monoclinic HfO₂ (P2₁/c), O vacancy next to the Hf vacancy, O site with Hf coordination number 3 and average bond distance 2.08 Å, supercell moment 2 μB for charge +2, 1 μB for charge +1 by HSE => ΔQ (+2/+1) 3.18 amu^½ Å, peak atomic displacement for the +2/+1 charge-state pair 0.19 Å